Calculated properties

Sr27Se20S6 (space group Immm) by r2SCANh -> mass fraction released as Se in the first step 38.2 %
ScWGe2 (space group I4/mmm) by r²SCAN -> mean atomic volume 16 A^3/atom
RbLa2C6O6N6Cl (space group P63/m) by r2SCAN+rVV10 -> G 27 GPa, modulus of elasticity 70 GPa
Cr7PdGa4 (space group P4/mmm) by r²SCAN -> mass density 7.61 g/cm^3, cohesive energy (E_coh) 3.45 eV per atom, total density of states (TDOS) at E_F 0.335 per eV per atom
Ir3Cu5 (space group P4132) by r²SCAN -> heat of formation 0.0 eV per atom
Sr4Be3Si20 (space group Pm-3n) by r²SCAN -> mean atomic volume 19 A^3/atom
Cr2Ge (space group P-62m) by r²SCAN -> mass density 6.41 g/cm^3, cohesive energy (E_coh) 3.60 eV per atom, total density of states (TDOS) at E_F 0.477 per eV per atom
Pt2In3Al(201) (space group Ibam) by r²SCAN -> surface energy 1.0 J/m²
W2Ge (space group P21/m) by r²SCAN -> mass density 13.22 g/cm^3, energy above the lowest-energy combination of other phases 96 meV/atom, cohesive energy (E_coh) 6.51 eV per atom, total density of states (TDOS) at E_F 0.30 per eV per atom
Pt2ThO4 (space group I41/a) by r²SCAN -> heat of formation -2.0 eV per atom
Fe4CoNiPd2Al8 (space group P4/mmm) by PBEsol+DMFT at 600 K with a fixed double counting, paramagnetic -> DMFT bandgap E_g in the PM phase 0.0 eV, m*/m_band (DMFT) 1.67, linear specific-heat coefficient γ (DMFT, per f.u.) 41.7 mJ/(mol K²), largest DMFT instantaneous local moment m_inst along the spin quantisation axis 1.76 μB, largest dynamically screened local magnetic moment along a single axis in the paramagnetic phase (DMFT) 0.61 μB
MoCrRh6 (space group P-6m2) by r2SCAN+rVV10 -> mean atomic volume 14 A^3/atom
Mg2ZrO4 (space group P-4m2) by r²SCAN -> heat of formation -3.2 eV per atom
Ca2RuSbO7 (space group Imma) by r²SCAN -> G 95 GPa, modulus of elasticity 237 GPa
full-Heusler Ru2CrSi, double counting: fixed, bands: r2scan, kelvin: 600 by r2SCAN+DMFT at 600 K with a fixed double counting -> magnetic-ion contribution to the states at the poorer edge of the DMFT gap (0 if there is no gap or a wide band sets it) 47 %
MnTiO4 (space group Pmn21) by r2SCAN+U -> total magnetic moment per atom 0.0 μB/atom
BaGa12O19 (space group P63mc), (0001) surface by r²SCAN (remark: may be polar) -> surface energy 1.2 J/m²
SrSc2O2 (space group R-3m) by r²SCAN -> mass density 4.39 g/cm^3, energy above the lowest-energy combination of other phases 210 meV/atom, cohesive energy (E_coh) 5.47 eV per atom, total density of states (TDOS) at E_F 0.21 per eV per atom
Cu2SnPS4F (space group P21/c) by r2SCAN+rVV10 -> total magnetic moment per atom 0.0 μB/atom
PbIn2S4 (space group Pnma) by r²SCAN -> G 28 GPa, modulus of elasticity 74 GPa
FeRu3Os2Al4 (space group P4/mmm) by r²SCAN -> G 128 GPa, modulus of elasticity 327 GPa
CdO (space group P63/mmc) by r²SCAN -> heat of formation -1.2 eV per atom [observed: CdO (Fm-3m): formation enthalpy -62.35 kcal/mol (298 K)]
CrAl4C4 (space group P21/m) by GGA-PBEsol -> G 88 GPa, modulus of elasticity 226 GPa
gamma-P3N5 (space group Imm2), no spin by r2SCAN+rVV10 -> calculated VBM–CBM gap 3.2 eV [observed: P3N5 (amorphous): optical gap 5.1 eV (film, approximate value)]
Ba3(BO3)2 (space group R-3c) by G0W0 with spin-orbit coupling -> calculated VBM–CBM gap 6.9 eV
Sr2Ca2MnTiGe2O12 (space group P1) by r²SCAN -> mass density 5.29 g/cm^3, energy above the lowest-energy combination of other phases 54 meV/atom, cohesive energy (E_coh) 5.59 eV per atom
ScNiZn3Bi4 (space group Pm) by r2SCAN+rVV10 -> mass density 8.98 g/cm^3, energy above the lowest-energy combination of other phases 73 meV/atom, cohesive energy (E_coh) 2.92 eV per atom, total density of states (TDOS) at E_F 0.26 per eV per atom
CoAuO2 (space group P63/mmc) by r²SCAN -> heat of formation -0.9 eV per atom
BiNi2TiO6 (space group R-3) by r2SCAN+U+rVV10 -> mean atomic volume 11 A^3/atom
Sr4Sb2O9 (space group P21/c) by r²SCAN -> G 53 GPa, modulus of elasticity 136 GPa
Bi2SnTe5 (space group C2) by r2SCAN+rVV10 (remark: without spin-orbit coupling) -> calculated VBM–CBM gap 0.3 eV
ScMg3W6Si8 (space group P1) by r²SCAN -> relative surplus of electronic states immediately below the Fermi energy over those immediately above -41 %, density of states on the low-DOS side of the Fermi energy 0.20 per eV per atom